Computed values

* TcZrSi (#189): DFT (PBEsol) ρ 7.66 g/cc, N(EF) 0.31 per eV per atom
* lithium polonide (#225): DFT (r2SCAN) ρ 4.90 g/cc, E_compound − E_competing phases -229 meV per atom, cohesive energy per atom 2.78 eV per atom
* SnLi₂S₃ (#12): r2SCAN+rVV10 ρ 3.52 g/cc, E_compound − E_competing phases -23 meV per atom, cohesive energy per atom 3.72 eV per atom [lab value: SnLi2S3 (monoclinic, C2/c): density 3.507 g/cm³ (X-ray density)]
* Ac₂AsTe (#166): DFT (PBEsol) ρ 8.02 g/cc, N(EF) 0.41 per eV per atom